Simulation summary

PtHF₅ + H₂ → PtH₂F₄ + HF (gas-phase protonolysis) by ωB97X-D3(BJ) (remark: a species has a lower, rearranged form) => S(products) − S(reactants) at 298 K and 1 bar 23.3 J/(mol K), zero-point vibrational energy contribution to the heat of reaction 15.8 kJ/mol
gas-phase reaction CoCp(CO)2 + SiCl(OSiH3)3 → CoCl(CO)2 + Si(OSiH3)3(cyclo[CHCHCHCHCH]), second reactant: a molecular model of a chloride; surface modeled: silica by ωB97X-D3(BJ) => S(products) − S(reactants) at 298 K and 1 bar 20.4 J/(mol K)
the gas-phase ligand exchange SiHCl3 + SiF4 → SiHCl2F + SiClF3 by ωB97X-D3(BJ) => S(products) − S(reactants) at 298 K and 1 bar 21.0 J/(mol K), zero-point vibrational energy contribution to the heat of reaction -0.4 kJ/mol
MoO₂F₂ + H₂O₂ → MoO₂(OOH)F + HF (gas-phase protonolysis) by ωB97X-D3(BJ) => S(products) − S(reactants) at 298 K and 1 bar -17.4 J/(mol K), zero-point vibrational energy contribution to the heat of reaction -4.9 kJ/mol